Q: What does PBEsol ΔSCF on r2SCAN geometries give for a vacancy–Ca defect pair (V_O–Ca_Ga) in beta-Ga2O3 (C2/m, monoclinic) (charge +1, on the Ga site with 4 O at 1.84 to 1.87 Å, the O site with 3 Ga at 1.84 to 1.94 Å and the Ga site with 6 O at 1.94 to 2.07 Å, atom: O with 2 Ga at 1.80 to 1.89 Å and 1 Ca at 2.17 Å, 2.2 Å from the defect) (remark: such values missed their lab check)?
A: The O 1s binding energy shift with respect to the corresponding site in the pristine bulk is -0.44 eV and the O 1s core-level shift with respect to the site-averaged pristine bulk value is -0.66 eV.

Task: estimate the PBEsol ΔSCF on r2SCAN geometries result for a F–Ba defect pair (F_i–Ba_Hf) in baddeleyite-type HfO2 (charge -1, on the O site with 3 Hf at 2.04 to 2.14 Å, atom: O with 1 O at 1.49 Å, 3 Hf at 2.11 to 2.84 Å and 1 Ba at 2.70 Å, part of the defect) (remark: such values missed their lab check; less sure, as charge may have moved towards the hole).
Answer: O 1s core-level shift with respect to the site-averaged pristine bulk value 1.67 eV

Q: What does LAK ΔSCF on r2SCAN geometries give for an O atom (neighbours Ga at 1.78 Å (which has 4 O), Ga at 1.79 Å (4 O); 3.26 Å from the defect) at an O vacancy (charge 0; the missing O was bonded to 1 In and 2 Ga; nearest metals Ga at 1.4 Å, In at 2.0 Å, Ga at 2.7 Å, Ga at 2.9 Å and Ga at 3.3 Å) in amorphous InGaO_x (In/Ga = 1/5) (remark: not checked against measurements; a learned potential made the glass)?
A: The ΔBE(O 1s) relative to the O mean in the defect-free film is -0.99 eV.

Q: What does r2SCAN ΔSCF give for an O atom (neighbours Zn at 1.98 Å (which has 5 O), Zn at 2.08 Å (6 O), In at 2.14 Å (5 O), In at 2.18 Å (5 O)) in a-In–Ga–Zn–O with cation ratio In:Ga:Zn = 3:1:1 (non-defective cell, melt-quench realization 8) (remark: not checked against measurements; a learned potential made the glass)?
A: The ΔBE(O 1s) relative to the O mean in the defect-free film is -0.31 eV.

Q: What does r2SCAN ΔSCF give for Cr substituting for Zr (Cr_Zr) in monoclinic ZrO2 (charge +2, atom: O with 1 Cr at 1.67 Å and 2 Zr at 2.40 to 2.47 Å, 1.7 Å from the defect) (remark: such values missed their lab check; metastable, as the same atoms form a lower defect; the ground state's spin is unsure; less sure, as charge may have moved towards the hole)?
A: The O 1s binding energy shift with respect to the corresponding site in the pristine bulk is 1.57 eV, the O 1s core-level shift with respect to the site-averaged pristine bulk value is 1.34 eV and the screening contribution to the O 1s binding-energy shift with respect to the corresponding site in the pristine crystal is -1.03 eV.

Q: What does r2SCAN ΔSCF on HSE06 geometries give for an O atom (bonded to 3 Al at 1.73 to 1.89 Å; 2.9 Å from the defect's centre; 3.2 Å into the amorphous Al2O3 from the interface) at an O vacancy with added N (charge -1; 5.3 Å into the amorphous Al2O3 from the interface) in a stack of amorphous Al2O3 on amorphous In3GaZn2O8 (remark: atoms' shifts narrowly missed their lab check; one small model of the interface)?
A: The oxygen 1s binding energy minus its average over the interior of the amorphous Al2O3 lacking the defect is -0.74 eV.

Task: estimate the HSE06 ΔSCF on r2SCAN geometries result for an O atom (neighbours Ga at 1.88 Å (which has 4 O), Ga at 1.89 Å (4 O), Zn at 1.99 Å (4 O); 2.38 Å from the defect) at an O vacancy holding one H (charge +1; as H on metal; the missing O was bonded to 2 Ga and 2 Zn; nearest metals Ga at 1.8 Å, Ga at 2.1 Å, Zn at 2.4 Å, Zn at 2.4 Å and Zn at 3.5 Å) in amorphous Ga-Zn oxide (Ga:Zn = 1:1) (remark: not checked against measurements; a learned potential made the glass; without the cell's charged background, about 0.2 eV higher per unit of positive charge).
Answer: ΔBE(O 1s) relative to the O mean in the defect-free film 0.29 eV

Task: estimate the r2SCAN ΔSCF result for Al on Zr's site next to Ta on Hf's site in HfZrO4 (Pc) (polar orthorhombic phase, Hf and Zr in alternate (001) planes, charge 0, atom: O with 1 Ta at 1.94 Å, 1 Zr at 2.06 Å and 1 Hf at 2.17 Å, 1.9 Å from the defect) (remark: such values missed their lab check).
Answer: O 1s binding energy shift with respect to the corresponding site in the pristine bulk -0.14 eV, O 1s core-level shift with respect to the site-averaged pristine bulk value 0.07 eV, O 1s BE shift due to initial-state effects, relative to the same lattice site in the pristine bulk -0.09 eV and screening contribution to the O 1s binding-energy shift with respect to the corresponding site in the pristine crystal -0.05 eV

Task: estimate the HSE06 ΔSCF result for an O atom (bonded to 3 Al at 1.78 to 1.83 Å; 2.6 Å from the defect's centre; 2.3 Å into the amorphous Al2O3 from the interface) at an O vacancy (charge 0; at the interface) in a stack of orthorhombic Hf0.5Zr0.5O2(100) on amorphous Al2O3 (remark: atoms' shifts narrowly missed their lab check; one small model of the interface; the alloy is an ordered stand-in; includes this model's interface dipole).
Answer: O 1s core-level binding-energy shift relative to the mean line inside the defect-free orthorhombic Hf0.5Zr0.5O2 0.52 eV

Q: What does PBEsol ΔSCF on HSE06 geometries give for an O atom (bonded to 1 H at 0.96 Å, 1 Si at 1.71 Å and 1 Al at 1.83 Å; bonded to the added H; 0.4 Å into the amorphous Al2O3 from the interface) at an O vacancy with added 2 H (charge +2; 0.4 Å into the amorphous Al2O3 from the interface) in a stack of Al2O3 on SiO2 (both amorphous) (remark: atoms' shifts narrowly missed their lab check; one small model of the interface; includes a wider rearrangement of the stack)?
A: The defect-induced shift in the O 1s binding energy of the same atom is 2.66 eV, the initial-state contribution to the O 1s core-level shift relative to the same atom without the defect is 2.29 eV and the contribution of final-state screening to the oxygen 1s XPS shift compared with the same atom without the defect is 0.37 eV.

Q: What does r2SCAN ΔSCF give for an O atom (neighbours Ga at 1.84 Å (which has 4 O), In at 2.10 Å (5 O), In at 2.18 Å (6 O)) in amorphous In-Ga-Zn oxide (In:Ga:Zn = 2:3:1) (defect-free, quenched sample 8) (remark: not checked against measurements; a learned potential made the glass)?
A: The ΔBE(O 1s) relative to the O mean in the defect-free film is -0.48 eV.

Task: estimate the PBEsol ΔSCF on r2SCAN geometries result for an O–Cd defect pair (O_P–Cd_In) in zinc blende InP (charge 0, atom: O with 3 In at 2.24 Å and 1 Cd at 2.69 Å, part of the defect) (remark: such values missed their lab check; HSE06 may give another structure; one k-point can split like atoms by about 0.3 eV).
Answer: O 1s BE shift referenced to the oxygen-on-phosphorus defect with charge +1 -0.45 eV

Q: What does HSE06 ΔSCF on r2SCAN geometries give for an O atom (neighbours Zn at 1.96 Å (which has 4 O), Zn at 1.99 Å (4 O), In at 2.17 Å (6 O), In at 2.21 Å (5 O); 2.61 Å from the defect) at interstitial H (charge -1; as H on metal; nearest metals Zn at 1.8 Å, In at 2.0 Å, Zn at 2.8 Å, Zn at 3.0 Å and In at 3.0 Å) in amorphous InZnO_x (In/Zn = 1/2) (remark: not checked against measurements; a learned potential made the glass; usually not the lowest form at this charge; without the cell's charged background, about 0.2 eV higher per unit of positive charge)?
A: The ΔBE(O 1s) relative to the O mean in the defect-free film is -0.58 eV.

Q: What does r2SCAN ΔSCF give for an O atom (neighbours Ga at 1.84 Å (which has 4 O), Ga at 1.97 Å (5 O), Zn at 2.03 Å (5 O), In at 2.64 Å (5 O); 2.25 Å from the defect) at an O vacancy (charge +2; the missing O was bonded to 1 In and 2 Ga; nearest metals Ga at 2.0 Å, In at 2.6 Å, Zn at 2.8 Å, Ga at 2.8 Å and Ga at 3.2 Å) in low-density amorphous InGaZnO4 (5.24 g/cm³) (remark: not checked against measurements; a learned potential made the glass; includes a lasting rearrangement of the glass; without the cell's charged background, about 0.2 eV higher per unit of positive charge)?
A: The ΔBE(O 1s) relative to the O mean in the defect-free film is -0.13 eV.

Task: estimate the r2SCAN ΔSCF on r2SCAN+rVV10 geometries result for an O atom (in H3O2Si; bonded to H and O; accepting an H bond from O, donating an H bond to O) of the adsorbed product of the step O-SiH3* + H2O2 → O-SiH2(OOH)* + H2 (earlier: SiH3(NiPr2) binds at O-H and loses NiPr2 as HNiPr2) on (101) face of alpha-cristobalite SiO2 carrying 4.9 hydroxyls per square nanometre as single silanols (adsorbate coverage of 0.61 per nm²) (remark: not checked against measurements; the product may have lower forms; less sure, as electrons probably drifted into a level that the hole pulls down).
Answer: BE(O 1s) − BE(O 1s of O bonded to H and O in gaseous H2O2) -1.35 eV and final-state (core-hole screening) contribution to ΔEB(O 1s), ref. O bonded to H and O in gaseous H2O2 -1.78 eV

Task: estimate the HSE06 ΔSCF result for an O atom (bonded to 2 Si at 1.62 to 1.64 Å with an angle of 131°; 2.5 Å from the defect's centre; 2.9 Å into the amorphous SiO2 from the interface) at an O vacancy (charge 0; 2.7 Å into the amorphous SiO2 from the interface) in a stack of SiO2/Si(001) interface at a compressive biaxial strain of 1.5% (remark: atoms' shifts narrowly missed their lab check; one small model of the interface).
Answer: defect-induced shift in the O 1s binding energy of the same atom -0.30 eV

Task: estimate the LAK ΔSCF on r2SCAN geometries result for an O atom (neighbours Ga at 1.83 Å (which has 4 O), Ga at 1.95 Å (5 O), In at 2.08 Å (6 O); 2.68 Å from the defect) at an O vacancy holding two H (charge 0; as two H on metals; the missing O was bonded to 1 In and 2 Ga; nearest metals Ga at 1.9 Å, Ga at 2.0 Å, In at 2.5 Å, In at 3.1 Å and In at 3.3 Å) in amorphous InGaO_x (In/Ga = 2/1) (remark: not checked against measurements; a learned potential made the glass).
Answer: ΔBE(O 1s) relative to the O mean in the defect-free film 0.03 eV

Task: estimate the r2SCAN ΔSCF on r2SCAN+rVV10 geometries result for an O atom (bonded to C, and to Pd of the surface) of intact adsorbed HCOOH on bare Pd(111) surface (adsorbate coverage of 0.95 per nm²) (remark: not checked against measurements).
Answer: BE(O 1s) + Φ(adsorbate-free surface) − BE(O 1s, O bonded to C in HCOOH gas) -1.65 eV, O 1s BE shift, initial-state part (adsorbate-free surface WF added, reference: O bonded to C in gas-phase HCOOH) 1.64 eV and O 1s BE shift due to final-state effects, referenced to O bound to C in HCOOH vapor (WF of the adsorbate-free surface added to the BE) -3.29 eV

Task: estimate the PBEsol ΔSCF on r2SCAN geometries result for Bi substituting for La (Bi_La) in hexagonal La2O3 (charge 0, atom: O with 1 Bi at 2.20 Å and 3 La at 2.41 Å, 2.2 Å from the defect) (remark: such values missed their lab check).
Answer: O 1s binding energy shift with respect to the corresponding site in the pristine bulk 0.29 eV and O 1s core-level shift with respect to the site-averaged pristine bulk value 0.42 eV

Task: estimate the HSE06 ΔSCF on r2SCAN geometries result for an O atom (neighbours Ga at 2.04 Å (which has 5 O), In at 2.15 Å (6 O), In at 2.18 Å (6 O), In at 2.22 Å (6 O)) in amorphous InGaO_x (In/Ga = 3/1) (non-defective cell, melt-quench realization 5) (remark: not checked against measurements; a learned potential made the glass).
Answer: ΔBE(O 1s) relative to the O mean in the defect-free film 0.24 eV

Q: What does HSE06 ΔSCF on r2SCAN geometries give for an O atom (neighbours Zn at 1.98 Å (which has 4 O), In at 2.11 Å (6 O), In at 2.18 Å (6 O), In at 2.19 Å (5 O); 2.28 Å from the defect) at an O vacancy (charge +2; the missing O was bonded to 3 In and 1 Zn; nearest metals In at 2.2 Å, In at 2.4 Å, In at 2.4 Å, Zn at 2.9 Å and Ga at 3.5 Å) in a-In–Ga–Zn–O with cation ratio In:Ga:Zn = 2:1:1 (remark: not checked against measurements; a learned potential made the glass; includes a lasting rearrangement of the glass; without the cell's charged background, about 0.2 eV higher per unit of positive charge)?
A: The ΔBE(O 1s) relative to the O mean in the defect-free film is 0.16 eV.

Q: What does PBEsol ΔSCF on HSE06 geometries give for an O atom (bonded to 2 Si at 1.64 Å with an angle of 122°; 6.2 Å from the defect's centre; 3.8 Å into the amorphous SiO2 from the interface) at interstitial H (charge +1; 0.1 Å into the amorphous SiO2 from the interface) in a stack of SiO2 (nitrided) on SiC (4H polytype, (11-20) plane) (remark: atoms' shifts narrowly missed their lab check; one small model of the interface)?
A: The defect-induced shift in the O 1s binding energy of the same atom is 0.32 eV, the initial-state contribution to the O 1s core-level shift relative to the same atom without the defect is 0.31 eV and the contribution of final-state screening to the oxygen 1s XPS shift compared with the same atom without the defect is 0.01 eV.

Q: What does LAK ΔSCF on r2SCAN geometries give for an O atom (bonded to 2 Hf at 2.02 to 2.06 Å and 1 Mg at 2.06 Å; bonded to the added Mg; 4.5 Å into the monoclinic HfO2(010) from the electrode's outer plane) at Mg on Hf's site (3.2 Å into the monoclinic HfO2(010) from the electrode's outer plane) in a stack of monoclinic HfO2(010) between Mo(110) electrodes with 5.6 more O per nm² (remark: atoms' shifts narrowly missed their lab check; one small model of the interface)?
A: The defect-induced shift in the O 1s binding energy of the same atom is -0.53 eV.

Q: What does HSE06 ΔSCF give for an O atom (bonded to 2 Si at 1.62 to 1.64 Å with an angle of 127°; 2.3 Å from the defect's centre; 2.3 Å into the amorphous SiO2 from the interface) at an O vacancy (charge 0; 0.6 Å into the amorphous SiO2 from the interface) in a stack of SiO2-capped Si0.75Ge0.25(110) pseudomorphically strained to silicon (remark: atoms' shifts narrowly missed their lab check; one small model of the interface)?
A: The defect-induced shift in the O 1s binding energy of the same atom is -0.19 eV.